{"formula": "additional H atom in a-TaC", "case": "mean over cells, without zero-point energy", "xc": "r2SCAN meta-GGA", "remark": "not checked against measurements; the glass itself settled at a site, which makes this unsure; for H in metallic glasses such barriers are mostly above the measured ones; a learned potential made the glass", "activation energy of diffusion [eV]": 1.59}
{"formula": "an extra Cl atom in amorphous Ta4N", "case": "mean over cells, without zero-point energy", "xc": "PBEsol on rescaled r2SCAN geometries", "remark": "not checked against measurements; a most stable site has a host atom moved to another place, and a lower one may have been missed; for H in metallic glasses such barriers are mostly above the measured ones; a learned potential made the glass", "activation energy of diffusion [eV]": 2.70}
{"formula": "additional B atom in a-W2N", "case": "mean over cells, without zero-point energy", "xc": "RPBE on rescaled r2SCAN geometries", "remark": "not checked against measurements; the glass itself settled at a site, which makes this unsure; a most stable site has a host atom moved to another place, and a lower one may have been missed; a cell of the glass isn't fully settled; the settled glass's own saddles weren't calculated, which makes the barrier unsure; for H in metallic glasses such barriers are mostly above the measured ones; a learned potential made the glass", "activation energy of diffusion [eV]": 2.90}
{"formula": "additional Br atom in a-TiSi", "case": "in one cell, at the highest saddle of the easiest endless path, with nearby atoms Ti 2.43, Si 2.53, Ti 2.64, Si 2.68, Ti 2.79, Ti 2.80, Ti 2.82 Å away, without zero-point energy", "xc": "RPBE on rescaled r2SCAN geometries", "remark": "not checked against measurements; a site's energy may be too low, if the glass itself settled; a most stable site has a host atom moved to another place, and a lower one may have been missed; for H in metallic glasses such barriers are mostly above the measured ones; a learned potential made the glass", "activation energy of diffusion [eV]": 2.76}
{"formula": "additional O atom in a-Ti42Si8N50", "case": "in one cell, at the highest saddle of the easiest endless path, with nearby atoms Ti 2.01, Si 2.02, Ti 2.03 Å away, without zero-point energy", "xc": "PBEsol on rescaled r2SCAN geometries", "remark": "not checked against measurements; a most stable site has a host atom moved to another place, and a lower one may have been missed; for H in metallic glasses such barriers are mostly above the measured ones; a learned potential made the glass", "activation energy of diffusion [eV]": 2.51}
{"formula": "additional S atom in a-Ti42Si8N50", "case": "mean over cells, without zero-point energy", "xc": "RPBE on rescaled r2SCAN geometries", "remark": "not checked against measurements; the glass itself settled at a site, which makes this unsure; a most stable site has a host atom moved to another place, and a lower one may have been missed; a cell of the glass isn't fully settled; the settled glass's own saddles weren't calculated, which makes the barrier unsure; a site's energy may be too low, if the glass itself settled; for H in metallic glasses such barriers are mostly above the measured ones; a learned potential made the glass", "activation energy of diffusion [eV]": 3.50}
{"formula": "additional Cl atom in a-Ti35Al15N50", "case": "in one cell, at the highest saddle of the easiest endless path, with nearby atoms Al 2.14, Ti 2.32, Ti 2.36, Ti 2.63 Å away, without zero-point energy", "xc": "r2SCAN meta-GGA", "remark": "not checked against measurements; the glass itself settled at a site, which makes this unsure; the glass itself settled at a saddle, which makes this unsure; a cell of the glass isn't fully settled; the settled glass's own saddles weren't calculated, which makes the barrier unsure; a most stable site has a host atom moved to another place, and a lower one may have been missed; one hop may have a higher saddle; an unconverged hop may be higher; for H in metallic glasses such barriers are mostly above the measured ones; a learned potential made the glass", "activation energy of diffusion [eV]": 4.14}
{"formula": "an extra C atom in amorphous TiSi", "case": "mean over cells, without zero-point energy", "xc": "PBEsol on rescaled r2SCAN geometries", "remark": "not checked against measurements; a site's energy may be too low, if the glass itself settled; a most stable site has a host atom moved to another place, and a lower one may have been missed; for H in metallic glasses such barriers are mostly above the measured ones; a learned potential made the glass", "activation energy of diffusion [eV]": 2.23}
{"formula": "an extra S atom in amorphous Ti35Al15N50", "case": "mean over cells, without zero-point energy", "xc": "r2SCAN meta-GGA", "remark": "not checked against measurements; a site's energy may be too low, if the glass itself settled; the glass itself settled at a saddle, which makes this unsure; a most stable site has a host atom moved to another place, and a lower one may have been missed; an unconverged hop may be higher; the glass itself settled at a site, which makes this unsure; one hop may have a higher saddle; for H in metallic glasses such barriers are mostly above the measured ones; a learned potential made the glass", "activation energy of diffusion [eV]": 4.60}
{"formula": "additional F atom in a-Ru70Ta30", "case": "in one cell, at the highest saddle of the easiest endless path, with nearby atoms Ta 2.04, Ta 2.06, Ru 2.24 Å away, without zero-point energy", "xc": "r2SCAN meta-GGA", "remark": "not checked against measurements; the glass itself settled at a site, which makes this unsure; a most stable site has a host atom moved to another place, and a lower one may have been missed; for H in metallic glasses such barriers are mostly above the measured ones; a learned potential made the glass", "activation energy of diffusion [eV]": 2.11}
{"formula": "additional C atom in a-WN", "case": "in one cell, at the highest saddle of the easiest endless path, with nearby atoms N 1.37, W 2.01, W 2.02, W 2.32 Å away, without zero-point energy", "xc": "RPBE on rescaled r2SCAN geometries", "remark": "not checked against measurements; a most stable site has a host atom moved to another place, and a lower one may have been missed; a lower path may have been missed; for H in metallic glasses such barriers are mostly above the measured ones; a learned potential made the glass", "activation energy of diffusion [eV]": 3.20}
{"formula": "an extra C atom in amorphous W36Si14N50", "case": "mean over cells, without zero-point energy", "xc": "RPBE on rescaled r2SCAN geometries", "remark": "not checked against measurements; a cell of the glass isn't fully settled; the settled glass's own saddles weren't calculated, which makes the barrier unsure; a most stable site has a host atom moved to another place, and a lower one may have been missed; the glass itself settled at a site, which makes this unsure; the glass itself settled at a saddle, which makes this unsure; leaves out a cell with no converged saddle; for H in metallic glasses such barriers are mostly above the measured ones; a learned potential made the glass", "activation energy of diffusion [eV]": 3.20}